A (11-20)-oriented surface of CdS [R3m, No. 160] (6.2 Å thick film) was studied in HSEsol (remark: doubtful: it includes the strain energy of another functional's geometry), where its surface energy equals 0.5 J/m2.
Within GGA-PBEsol, a (110)-oriented surface of ScZr2Zn3 [P4/mmm, No. 123] (9.3 Å thick film) is found to have a surface energy of 1.7 J/m2.
A (110)-oriented surface of Au2AgZn [P4/mmm, No. 123] (8.5 Å thick film) was studied in SCAN+rVV10 (remark: doubtful: it includes the strain energy of another functional's geometry), where its surface energy equals 1.2 J/m2.
Within SG4, a (010)-oriented surface of Pd3Ge [Pnma, No. 62] (7.8 Å thick film) (remark: doubtful: it includes the strain energy of another functional's geometry) is found to have a surface energy of 1.8 J/m2.
A (100)-oriented surface of GaAl4As4Sb [I-4m2, No. 119] (4.1 Å thick film) was studied in r²SCAN+rVV10 (remark: doubtful: it includes the strain energy of another functional's geometry), where its surface energy equals 0.7 J/m2.
Within HSE06, a (100)-oriented surface of Cd3Zn2S3Te2 [I-4m2, No. 119] (6.3 Å thick film) is found to have a surface energy of 0.3 J/m2.
Within r²SCAN, a (110)-oriented surface of CoNiCuAl3 [P4mm, No. 99] (4.1 Å thick film) (remark: doubtful: it includes the strain energy of another functional's geometry) is found to have a surface energy of 1.8 J/m2.
Within GGA-PBEsol, a (010)-oriented surface of Ag2CdSiS3Se [Cm, No. 8] (7.8 Å thick film) is found to have a surface energy of 0.4 J/m2.
A (100)-oriented surface of GaAlBAs3 [Imm2, No. 44] (5.6 Å thick film) was studied in HISS (remark: doubtful: it includes the strain energy of another functional's geometry), where its surface energy equals 0.9 J/m2.
A (11-20)-oriented surface of LiUO3 [R3c, No. 161] (8.1 Å thick film) was studied in r²SCAN (remark: doubtful: it includes the strain energy of another functional's geometry), where its surface energy equals 1.1 J/m2.
A (110)-oriented surface of XA-type Fe2CoSi (3.9 Å thick film) was studied in r²SCAN, where its surface energy equals 2.2 J/m2.
The (10-10) surface of ScAgGe [P-62m] (13.8 Å film) was studied in LDA (remark: doubtful: it includes the strain energy of another functional's geometry), where its surface energy equals 1.6 J/m2.
A (001)-oriented surface of MgGaAs [C2, No. 5] (15.0 Å thick film) was studied in HSE06 (remark: doubtful: it includes the strain energy of another functional's geometry), where its surface energy equals 0.3 J/m2.
A (001)-oriented surface of Ba4AgGe [C2/c, No. 15] (9.2 Å thick film) was studied in r²SCAN, where its surface energy equals 0.4 J/m2.
Within GGA-PBEsol, a (010)-oriented surface of SnZnO2 [Pm, No. 6] (11.9 Å thick film) is found to have a surface energy of 0.6 J/m2.
Within LDA, a (101)-oriented surface of MoCr8 [I4/mmm, No. 139] (8.1 Å thick film) (remark: doubtful: it includes the strain energy of another functional's geometry) is found to have a surface energy of 3.9 J/m2.
Within SevenNet-0 (machine-learned potential), a (001)-oriented surface of SrMgAu [Pnma, No. 62] (8.9 Å thick film) is found to have a surface energy of 0.4 J/m2.
Within PET-OMat-S (machine-learned potential), a (11-20)-oriented surface of MgSc2Hf [R-3m, No. 166] (11.1 Å thick film) is found to have a surface energy of 1.2 J/m2.
A (10-10)-oriented surface of Ti5Ni7 [P-3m1, No. 164] (8.2 Å thick film) was studied in HISS (remark: doubtful: it includes the strain energy of another functional's geometry), where its surface energy equals 2.2 J/m2.
A (010)-oriented surface of Sn2Si5C [Cm, No. 8] (7.7 Å thick film) was studied in PET-OMAD-S (machine-learned potential), where its surface energy equals 1.2 J/m2.
Within HISS+SOC, a (11-20)-oriented surface of PtCu2Al2 [P3m1, No. 156] (8.1 Å thick film) (remark: doubtful: it includes the strain energy of another functional's geometry) is found to have a surface energy of 1.5 J/m2.
A (010)-oriented surface of InGa2AsSb2 [Cm, No. 8] (8.6 Å thick film) was studied in GGA-PBEsol, where its surface energy equals 0.5 J/m2.
Within PET-OMAD-S (machine-learned potential), the (10-10) surface of InSnBr3 [R-3] (4.5 Å film) is found to have a surface energy of 0.1 J/m2.
Within SCAN+rVV10, the (10-10) surface of CeAgPb [P63mc] (4.2 Å film) (remark: doubtful: it includes the strain energy of another functional's geometry) is found to have a surface energy of 1.2 J/m2.
Within MEAM (force field), a (10-10)-oriented surface of Pt3Cu [R-3m, No. 166] (3.9 Å thick film) is found to have a surface energy of 1.6 J/m2.
The (100) surface of CaFeNiSi2 [I-4m2] (11.6 Å film) was studied in WC (remark: doubtful: it includes the strain energy of another functional's geometry), where its surface energy equals 1.9 J/m2.
Within r²SCAN, a (010)-oriented surface of Ir7Rh3 [C2/m, No. 12] (7.6 Å thick film) is found to have a surface energy of 3.1 J/m2.
The (11-20) surface of Cs5CuBi2 [R-3m] (16.1 Å film) was studied in r²SCAN+rVV10, where its surface energy equals 0.3 J/m2.
The (010) surface of NiCu2Sn4 [C2/m] (8.2 Å film) was studied in r²SCAN, where its surface energy equals 0.8 J/m2.
Within HSE06, a (001)-oriented surface of Ta4InSe4S4 [F-43m, No. 216] (15.6 Å thick film) (remark: doubtful: it includes the strain energy of another functional's geometry) is found to have a surface energy of 0.2 J/m2.
A (110)-oriented surface of Sc2RuNi [P4/mmm, No. 123] (6.7 Å thick film) was studied in PET-OMat-S (machine-learned potential), where its surface energy equals 1.6 J/m2.
Within GGA-PBEsol, a (11-20)-oriented surface of Mg5Zn [P-6m2, No. 187] (7.8 Å thick film) is found to have a surface energy of 0.7 J/m2.